{"formula": "Mo(C2H5)Br3* → Mo(C2H4)Br3* + H* on Mo(110)", "xc": "rev-vdW-DF2", "remark": "this method puts whole depositions too far uphill", "reaction energy (each species adsorbed separately) [eV]": -0.81}